Simulation summary

| Compound | Symmetry | Functional | Result |
|---|---|---|---|
| AcMoO4Br | C2/m | r²SCAN + SOC | SOC-induced valence-band spin splitting 0.00 meV; linear-in-k valence-band spin-splitting parameter 0.00 eV Å; spin-orbit-induced spin splitting in the conduction band 0.00 meV; spin-splitting strength α in the conduction band 0.00 eV Å |
| Ni2(SeO3)F2 | Pnma | HSE06 | calculated band-gap energy 4.99 eV |